Simulation summary

Compound  Space group  Case  Functional  Remark  ΔH_f [eV per atom]
rhombohedral LaScRu2O6  R3  -  PBEsol  -  -2.1
monoclinic Na2TlFeO4  P2/m  -  r2SCAN  -  -1.5
tetragonal CsNa2BiSe4  I-42m  -  LDA  -  -0.7
ZrTi2W  P4/mmm  -  SCAN  -  0.0
monoclinic RuPd2NiSi4  Pm  -  r2SCAN+rVV10  doubtful: it includes the strain energy of another functional's geometry  -0.6
tetragonal RuWO4  I41md  -  r2SCAN  -  -1.8
hexagonal Sc3Hf3MnTeSe  P-6  ferromagnetic  r2SCAN  doubtful: it includes the strain energy of another functional's geometry  -0.6
monoclinic CdBiO2F  P21/m  -  SevenNet-0+D3(BJ) (machine-learned potential)  -  -1.5
Co4NiCu3  R-3m  -  PET-OMat-S (machine-learned potential)  -  0.1
SnCd5SeTe5  Cm  -  r2SCAN  -  -0.4
Hf2ZrTiO8  C2/m  -  HSE06  doubtful: it includes the strain energy of another functional's geometry  -3.6
hexagonal HfPt6Ge6  P6/mmm  -  LDA  doubtful: it includes the strain energy of another functional's geometry  -0.3